Simulation summary

r2SCAN-D4//ωB97X-D3(BJ) gives the gas-phase dissociative ionization e⁻ + 4-NCC6H4NH2 → C6H6N (SMILES Nc1cc[c]cc1) + CN⁺ + 2 e⁻ (parent molecule: 4-aminobenzonitrile) a thermochemical onset at 0 K of 19.68 eV. PBE0-D3(BJ)//ωB97X-D3(BJ) gives electron-impact dissociative attachment of WFCl4 gas forming WCl4 and F⁻ (remark: not checked against measurements) a thermochemical onset at 0 K of 1.01 eV. r2SCAN-D4//ωB97X-D3(BJ) gives the gas-phase dissociative ionization e⁻ + AlCl2(OH) → AlCl(OH)⁺ + Cl + 2 e⁻ (remark: not checked against measurements) a thermochemical onset at 0 K of 12.63 eV. ωB97M-V//ωB97X-D3(BJ) gives the gas-phase dissociative electron attachment e⁻ + GeH2(iBu) → GeH(iBu)⁻ + H (remark: not checked against measurements) a thermochemical onset at 0 K of 1.51 eV. CCSD(T)//ωB97X-D3(BJ) predicts that the gas-phase dissociative electron attachment e⁻ + TiO(OH)2 → Ti(OH)2 + O⁻ (remark: not checked against measurements; some of this molecule's thresholds have a large triples correction) has a thermochemical onset at 0 K of 5.67 eV. CCSD(T)//ωB97X-D3(BJ) gives electron-impact dissociative attachment of ZnH(SH) gas forming Zn(SH) and H⁻ (remark: not checked against measurements) a thermochemical onset at 0 K of 2.65 eV. ωB97M-V//ωB97X-D3(BJ) predicts that the gas-phase dissociative electron attachment e⁻ + Mo(iPr)Cl5 → MoCl5 + iPr⁻ (remark: not checked against measurements) has a thermochemical onset at 0 K of 0.74 eV. B2GP-PLYP-D3(BJ)//ωB97X-D3(BJ) predicts that the gas-phase dissociative electron attachment e⁻ + S(OH)(OiPr) → S(OH) + OiPr⁻ (remark: not checked against measurements) has a thermochemical onset at 0 K of 1.00 eV. PBE0-D3(BJ)//ωB97X-D3(BJ) predicts that the reaction CoF2(OH)(g) + e⁻ → CoF2⁺(g) + OH(g) + 2e⁻ (remark: not checked against measurements) has a thermochemical onset at 0 K of 13.14 eV. ωB97M-V//ωB97X-D3(BJ) predicts that the gas-phase dissociative electron attachment e⁻ + GaMe2(nPr) → GaMe(nPr)⁻ + CH3 (remark: not checked against measurements) has a thermochemical onset at 0 K of 2.21 eV. PBE0-D3(BJ)//ωB97X-D3(BJ) predicts that the gas-phase dissociative ionization e⁻ + AlMe(nBu) → AlMe + nBu⁺ (rearranged) + 2 e⁻ (remark: not checked against measurements) has a thermochemical onset at 0 K of 8.81 eV. ωB97M-V//ωB97X-D3(BJ) gives the gas-phase dissociative ionization e⁻ + As(OMe) → As⁺ + OCH3 + 2 e⁻ (remark: not checked against measurements; an atom's spin-orbit lowering may be too small) a thermochemical onset at 0 K of 12.29 eV. r2SCAN-D4//ωB97X-D3(BJ) gives the gas-phase ion-pair formation e⁻ + RuCpH(CO)2 → RuCpH(CO)⁻ + CO⁺ + e⁻ (remark: not checked against measurements) a thermochemical onset at 0 K of 15.00 eV. ωB97M-V//ωB97X-D3(BJ) gives the gas-phase dissociative ionization e⁻ + SnMe2(iPr) → SnMe(iPr) + CH3⁺ + 2 e⁻ (remark: not checked against measurements) a thermochemical onset at 0 K of 11.48 eV. ωB97M-V//ωB97X-D3(BJ) gives the gas-phase dissociative electron attachment e⁻ + TiCpCl3 → TiCl3 + Cp⁻ (remark: not checked against measurements) a thermochemical onset at 0 K of 1.17 eV. B2GP-PLYP-D3(BJ)//ωB97X-D3(BJ) predicts that the gas-phase dissociative electron attachment e⁻ + TeH(tBu) → TeH⁻ + tBu (remark: not checked against measurements) has a thermochemical onset at 0 K of 0.05 eV. r2SCAN-D4//ωB97X-D3(BJ) predicts that the gas-phase dissociative electron attachment e⁻ + C2H3F → CH2=CF + H⁻ (parent molecule: fluoroethylene) (remark: not checked against measurements) has a thermochemical onset at 0 K of 3.86 eV. B2GP-PLYP-D3(BJ)//ωB97X-D3(BJ) predicts that the gas-phase dissociative ionization e⁻ + SiH3(SH) → SiH2(SH) + H⁺ + 2 e⁻ (remark: not checked against measurements) has a thermochemical onset at 0 K of 17.30 eV. PBE0-D3(BJ)//ωB97X-D3(BJ) gives the gas-phase dissociative ionization e⁻ + BMe2Cl → BMeCl + CH3⁺ + 2 e⁻ (remark: not checked against measurements) a thermochemical onset at 0 K of 14.35 eV. PBE0-D3(BJ)//ωB97X-D3(BJ) predicts that dissociative ionization of gaseous IrO2(OH)2 into IrO(OH)2 + O⁺ + 2 e⁻ by electron impact (remark: not checked against measurements) has a thermochemical onset at 0 K of 16.97 eV. B2GP-PLYP-D3(BJ)//ωB97X-D3(BJ) gives the gas-phase dissociative ionization e⁻ + CH2=NH → CH2⁺ + NH + 2 e⁻ (parent molecule: methanimine) (remark: this method's mean absolute error is over its lab check's limit) a thermochemical onset at 0 K of 16.86 eV. ωB97M-V//ωB97X-D3(BJ) gives the gas-phase dissociative electron attachment e⁻ + AlMe(NCO) → Al(NCO) + CH3⁻ (remark: not checked against measurements) a thermochemical onset at 0 K of 1.34 eV. r2SCAN-D4//ωB97X-D3(BJ) gives the gas-phase dissociative ionization e⁻ + ZnEt2(SMe2) → ZnEt(SMe2)⁺ + C2H5 + 2 e⁻ (remark: not checked against measurements) a thermochemical onset at 0 K of 7.60 eV. r2SCAN-D4//ωB97X-D3(BJ) predicts that the gas-phase electron-impact dissociative ionization e + IrH2Cl → IrH2⁺ + Cl + 2e (remark: not checked against measurements) has a thermochemical onset at 0 K of 12.35 eV.